## beta-Cu2P2O7(001) slab, terminated by half a plane of Cu over 2 O
DFT-r2SCAN results
theoretical band gap at the surface: 1.42 eV

## Zn3P2S8 (space group P-4n2), (001) surface, ending in half a plane of Zn over Zn and 2 S, from the bulk band edges
DFT-r2SCAN results
electron affinity (EA): 4.16 eV

## C4H3KN2O4(001) slab (space group C2/c, no. 15), terminated by H over CO, from the bulk band edges
DFT-HSE06 results
electron affinity (EA): 2.50 eV

## SrRu2P2 (space group I4/mmm, no. 139), isolated Ga solute atom
DFT-r2SCAN results
remark: it replaces P
solution enthalpy at the solid solubility limit: -0.17 eV
ΔV: 2.7 Å³ per solute atom

## B1 KH, native H interstitial
DFT-HSE06 results
trap level Et − Ev (+1/-1): 3.09 eV
trap depth Ec − Et (+1/-1): 1.41 eV

## ScZr9O20(012) slab (space group P1, no. 1), terminated by Zr5O10 over ScZr4O10
DFT-r2SCAN results
workfunction: 5.53 eV

## RuSe2 (space group Pa-3, no. 205), self-trapped hole (STH)
DFT-r2SCAN results
remark: no self-trapped carrier was found
polaron binding energy: 0.00 eV

## SrGaAlS4 (space group P4/nbm, no. 125), Si-on-Ga substitution, in the growth that favours it most
r2SCAN with HSE06 band edges results
remark: further charges may be stable
energy of formation for net charge +1 with the electron chemical potential at the VBM: -1.97 eV
energy of formation for net charge -1 with the electron chemical potential at the VBM: 5.14 eV

## NbSiAs(001) slab (space group P4/nmm, no. 129), terminated by As over Nb
DFT-r2SCAN results
surface energy: 0.93 J/m2

## Sr3In2P4 (space group Pnnm), Li on Sr's site, site 4g at 0.29 0.2 0, in the growth that favours it most
r2SCAN+rVV10 with HSE06 band edges results
energy of formation for net charge +1 with the electron chemical potential at the VBM: 2.12 eV
energy of formation for net charge 0 with the electron chemical potential at the VBM: 1.73 eV
energy of formation for net charge -1 with the electron chemical potential at the VBM: 1.75 eV

## Sc2HfP3 (space group C2/m), (131) surface, ending in Sc2HfP3 over Sc2HfP3
DFT-r2SCAN results
shift of the outer P atoms toward the vacuum, relative to the slab midplane: 0.10 angstrom
shift of the outer Sc atoms toward the vacuum, relative to the slab midplane: -0.12 angstrom
shift of the outer Hf atoms toward the vacuum, relative to the slab midplane: -0.20 angstrom

## Mg0.75Zn0.25Al2O4 (space group Fd-3m, no. 227), configurationally random alloy
DFT-r2SCAN results
ΔE_mix: -0.6 meV atom⁻¹
regular-solution coefficient of the mixing energy: -0.021 eV per shared site
ρ: 3.84 g/cc
relative volume deviation from Vegard's law: 0.0 %